Computed values

Hf(HCl)Cp2NCl adsorbed on Hf/N-terminated HfN(100) was studied in rev-vdW-DF2 (remark: some starts fell apart, so it may be short-lived), where its shortest bond from adsorbate Hf to surface Hf equals 3.62 Å, its shortest bond from adsorbate C to surface Hf equals 2.65 Å, its shortest bond from adsorbate Cl to surface Hf equals 2.72 Å, its shortest bond from adsorbate N to surface Hf equals 1.97 Å, its longest C-C bond length within the adsorbate equals 1.44 Å and its longest Hf-C bond length within the adsorbate equals 2.80 Å.